First-principles data

Crystal	Space group	System	Method	Remark	Result
InAlP2	P-4m2, tetragonal	cobalt at the aluminum position	r2SCAN with HSE06 band edges	a charge may not be stable; this method missed its lab check	lowest charge state that is stable -2 e
SnF4(001) slab	-	reaction Sn(C2H5)4* → Sn vacancy + Sn(C2H5)4(g) at a top Sn atom (originally bonded to 6 F), in-plane supercell area: 1.65 nm2	r2SCAN+rVV10	not checked against measurements; a ligand is more a radical than an anion; a state is an ion pair, not a neutral adsorbed molecule; a state may be metastable; its electronic state is in doubt	etch product desorption energy 1.04 eV
a Si vacancy near the interface of Si3N4 on Si(111)	-	0.7 Å into the Si from interface 1, at a site bonded to 1 N + 3 Si	HSE06	one site in one model; the defect moves or rebonds away from this site; includes a wider rearrangement of the stack; this method missed its lab check	+2/+1 CTL with respect to the VBM of Si 0.45 eV; (+2/+1) charge transition level below the CBM of Si 0.67 eV; E_t − E_v (+2/+1), a-Si3N4 1.94 eV; (+2/+1) charge transition level below the CBM of amorphous Si3N4 2.50 eV
one additional O atom incorporated in an amorphous Ti38B25N37 matrix	-	averaged over supercells, no ZPE correction	r2SCAN	not checked against measurements; a cell of the glass isn't fully settled; the settled glass's own saddles weren't calculated, which makes the barrier unsure; for H in metallic glasses such barriers are mostly above the measured ones; a learned potential made the glass	E_a,perm (per atom, vs. triplet O2 gas) -1.33 eV
the reaction Ru(CH2CHCHCH2)(PhEt)* → Ru(PhEt)* + CH2CHCHCH2* on Ru(10-15) precovered with 1.2 PhEt per nm²	-	1.69 nm² cell, PhEt: ethylbenzene	RPBE//rev-vdW-DF2	an adsorbate's ring lies on the surface, and has nearly left its metal; the barrier may be too high, as the path starts above the reactants' lowest state; the saddle has no imaginary mode on a rigid slab	E_a from the adsorbed reactant 0.41 eV
Br-for-H exchanged 4H-SiC(0001) (6.1 per nm²) starting from one H on every top Si	-	in-plane supercell area: 0.98 nm2	HSE06//r2SCAN+rVV10	on the hexagonally stacked one of this polytype's two terraces; r2SCAN+rVV10 missed its lab check on level shifts	change in vacuum level on surface modification, aligned to the potential in the slab interior 0.53 eV
surface reaction Si3H8* → SiH3SiHSiH3* + H* on silicon-terminated Mo3Si(110) precovered with 3.7 PF3/nm²	-	periodic surface cell of 1.35 square nanometres	r2SCAN+rVV10//rev-vdW-DF2	the same calculation in rev-vdW-DF2 missed its lab check on clean surfaces' barriers; the barrier may be too high, as the path starts above the reactants' lowest state; the layer rearranges into a higher form than its reference, and a lower one may exist	transition-state energy referenced to the vapour-phase reactant -0.71 eV; transition-state destabilization relative to the clean surface, both energies referenced to the gas (positive = less stable) 1.16 eV
HfSiO4	I41/amd	Sn on Hf's site, charge -1, spin 1/2, about D2d symmetry, nucleus: Si with 4 O at 1.61 to 1.63 Å, 3.02 Å from the atom with the most spin, mean of 2 alike	HSE06	this charge is never the stable one	site spin magnetisation (Voronoi-cell integration) 0.003 electrons; atomic d spin population ρ_d (PAW sphere) 0.002 electrons
otherwise clean Si(001) 2×1 surface with one Sb atom in the nearest equivalent outermost-layer site not bonded to the site	-	reaction Cl* + H* → HCl(g) (recombinative desorption) at neighbouring atoms of two dimers in one row (Si-Cl and Si-H), 2.36 nm² simulation cell	HSE06-D3(BJ)//r2SCAN+rVV10	not checked against measurements	net reaction energy to the desorbed, separated products 2.77 eV
gas-phase reaction of Sc(N(CH3)2)3 with SiH4 to form Sc(N(CH3)2)2(SiH3) and HN(CH3)2	-	-	PBE0-D3(BJ)//ωB97X-D3(BJ)	not checked against measurements; the saddle lies below the separated products	activation enthalpy at 298 K relative to the separated reactants on the singlet surface 26.1 kJ/mol
β-Si3N4(0001) with 6.0 NH2 and 6.0 NH per nm²	-	O atom (in a molecule with no bond to the surface; bonded to C and Si; one of 4 alike) of intact adsorbed Si(OEt)4, coverage 0.67 per nm²	PBEsol ΔSCF on r2SCAN+rVV10 geometries	not checked against measurements	O 1s binding energy minus that of O attached to C and Si in gas-phase Si(OC2H5)4 -0.55 eV
alpha-quartz silicon(IV) oxide	P3_221, trigonal	pair made of hafnium at the silicon position and tin at the silicon position, charge +1, spin 1/2, about C1 symmetry, nucleus: Hf with 6 O at 1.89 to 2.76 Å, part of the defect, 2.28 Å from the atom with the most spin	r2SCAN on HSE06 geometries	the isotropic part lacks core polarization	¹⁷⁷Hf Fermi contact hyperfine interaction -22.5 MHz; axial part (A∥ − A_iso)/2 of the ¹⁷⁷Hf hyperfine tensor -0.35 MHz